{"formula": "ordered Cs₀.₅Rb₀.₅Na₂CuS₂", "sg": "#65", "xc": "r2SCAN", "remark": "doubtful: the cell and its end members may not have kept one structure", "formation energy referenced to the I4/mmm phases of CsNa₂CuS₂ and RbNa₂CuS₂ [meV/atom]": 0.773}